Calculations on cubic yttrium indium nitride YIn<sub>3</sub>N<sub>4</sub> (Pm-3m, No. 221) with GGA-PBE yield a density of states within about 0.4 eV of the Fermi energy of 0.052 states/eV per atom.

With GGA-PBEsol, we obtain for orthorhombic BaO<sub>6</sub>SrTiZr (Pmmm, No. 47) (remark: doubtful) a m<sub>h</sub>* (harmonic average over directions) of 1.286 m₀.

Calculations on a neutral Se vacancy in a sheet of HfSSe (36-atom cell) with GGA-PBE (remark: doubtful) yield a work function Φ of 4.79 eV.

Calculations on a sheet of Bi2Sb2Se2STe3 with RPBE+D3 (remark: doubtful) yield an IP of 5.22 eV.

Calculations on the (0001) surface of AgCu3O2 (R-3m) (9.2 Å film) with GGA-PBE yield an electron affinity χ of 4.44 eV.

With PBE+D3(BJ), we obtain for a nanosheet of ordered InTe0.5Se0.25S0.25 (Pm) (number of layers: 1) an energy of cleavage of 0.29 J/m^2.

Calculations on HfTaNb2N4 (P3m1) with GGA-PBE yield an E<sub>form</sub> of -1.21 eV per atom.

With EAM (force field), we obtain for the (0001) surface plane of dhcp cobalt metal (9.9 Å slab) a specific surface energy of 2.31 J/m^2. In the lab, Co (phase not stated) shows a mean surface energy of 2.282 J/m² (high temperature, printed temperature unit doubtful).

With PBE+D3(BJ), we obtain for In<sub>Mg</sub> (next to 3 Bi and 3 Sb) in trigonal BiMg<sub>3</sub>Sb (P3m1, No. 156) ((0001)-oriented, in-plane biaxial strain of -0.8%, 1 of 18 sites doped) a theoretical energy gap between occupied and unoccupied states of 0.000 eV.

With r²SCAN, we obtain for the (100) surface plane of monoclinic CoGeRuSi (P2<sub>1</sub>, No. 4) (13.9 Å slab) (remark: doubtful) a work function Φ of 4.44 eV.

With GGA-PBEsol, we obtain for the (100) surface plane of monoclinic hafnium zirconium titanium nitride HfZr<sub>2</sub>Ti<sub>3</sub>N<sub>6</sub> (C2/m, No. 12) (14.0 Å slab) a density of states within about 0.2 eV of the Fermi energy of 0.435 states/eV per atom.

With Stillinger-Weber (force field), we obtain for orthorhombic Hg<sub>4</sub>S<sub>2</sub>SeTe (Pmm2, No. 25) a V/N of 27.8 Å^3/atom.

Calculations on an isolated sheet of molybdenum sulfoselenide with Stillinger-Weber (force field) (remark: doubtful: the cell and its end members may not have kept one structure) yield an enthalpy of mixing from the two-dimensional end members MoS<sub>2</sub> and MoSe<sub>2</sub> of the same structure type of 13.62 meV/atom.

With PBEsol+D3(BJ), we obtain for the (100) surface plane of tetragonal cadmium zinc sulfide CdZn<sub>2</sub>S<sub>3</sub> (I-4m2, No. 119) (7.9 Å slab) an electron affinity χ of 4.11 eV.

With r2SCAN+D3(BJ), we obtain for rhombohedral BiSbSeTe<sub>2</sub> (R3m, No. 160) a m<sub>h</sub>* (harmonic average over directions) of 0.064 m₀.

With GGA-PBE, we obtain for N substituting for O in CuO (P42/mmc) (25% N) a density of states within about 0.4 eV of the Fermi energy of 0.461 states/eV per atom.

With DFT-LDA, we obtain for the (100) surface plane of monoclinic scandium aluminum indium nitride Sc<sub>3</sub>AlIn<sub>2</sub>N<sub>6</sub> (C2/m, No. 12) (14.1 Å slab) an electron affinity χ of 4.10 eV.

With SevenNet-l3i5+D3(BJ) (machine-learned potential), we obtain for double perovskite Cs2NaScF6 a highest zone-center phonon frequency of the computed cell of 465.7 cm-1.

With optB88-vdW, we obtain for Sb substituting for Si (site 2 of 2) in SnSi3O8 (P2/m) (1 in 12) a theoretical widest band gap in the vicinity of the Fermi level of 1.897 eV and a theoretical energy gap between occupied and unoccupied states of 0.000 eV.

Calculations on trigonal As<sub>2</sub>B<sub>6</sub>PSb<sub>3</sub> (P31m, No. 157) with SevenNet-l3i5 (machine-learned potential) yield a Hill-averaged shear modulus G<sub>H</sub> of 68.35 GPa, a modulus of elasticity (Hill average) of 174.1 GPa, a highest zone-center phonon frequency of the computed cell of 774.7 cm-1, a ΔH<sub>mix</sub> relative to B<sub>2</sub>PSb (P3m1) and B<sub>2</sub>AsSb (P3m1) of -6.174 meV/atom, a VRH Poisson's ratio of 0.274 and a Vickers hardness (empirical model) of 10.32 GPa.

With HSE06@PBE, we obtain for the (001) surface plane of perovskite barium zirconium trisulfide (6.9 Å slab) an IP of 6.63 eV.

With r²SCAN, we obtain for the (110) surface plane of cubic CaAu<sub>2</sub>Cd intermetallic (Fm-3m, No. 225) (4.9 Å slab) a specific surface energy of 0.64 J/m^2.

Calculations on the (010) surface of SnGeSi4 (Imm2) (18.0 Å film, hydrogen-capped) with DFT-LDA yield an electron affinity χ of 3.71 eV.

With PBE+D3(BJ), we obtain for the (110) surface plane of thortveitite-type indium pyrosilicate (5.2 Å slab) (remark: doubtful: it includes the strain energy of another functional's geometry) a specific surface energy of 1.06 J/m^2.